First-principles data

* free-standing (101) slab of polar orthorhombic (Pca21) Hf$_{0.5}$Zr$_{0.5}$O$_{2}$ with 8 cation layers, polarization along the c axis, alternating Hf/Zr layers, coverage of 4 H$_{2}$O per 37 Å² on each surface: one-shot HSE06 on r²SCAN+rVV10 orbitals and geometries (remark: not checked against measurements; the lowest empty level may be a vacuum state; it may have no barrier to the lower form; some molecules are loosely bound and turn easily; sensitive to the arrangement of H; only metastable; the k-mesh can miss a band edge) χ (P⁺ surface) 0.56 eV, E$_{vac}$ − E$_{CBM}$ at the negative polar face 2.80 eV, calculated energy gap (counting any surface states) 4.0 eV
* free-standing (111) slab of polar orthorhombic (Pca21) HfO$_{2}$ with 5 cation layers, unpassivated film, in-plane lattice biaxially strained by -1.5%, c is the polar axis: r²SCAN+rVV10 (remark: not checked against measurements; the k-mesh can miss a band edge) E$_{ea}$ relative to the bulk conduction-band edge (positively polarised face) 1.26 eV, EA (bulk band edge, negative polar face) 3.71 eV